Computed values

- underdense amorphous InGaZnO4 of density 4.75 g/cm³, In atom (bonded to 4 O; to 5 O without the defect; 2.40 Å from the defect) at an O vacancy (charge +2; the missing O was bonded to 2 In and 1 Ga; nearest metals Ga at 2.0 Å, In at 2.4 Å, Zn at 2.8 Å, Ga at 2.8 Å and In at 2.8 Å): r²SCAN (remark: such values missed their lab check, which had only other elements; a learned potential made the glass; includes a lasting rearrangement of the glass) ¹¹⁵In NMR quadrupolar coupling parameter C_Q -260 MHz, electric-field-gradient (EFG) asymmetry η 0.77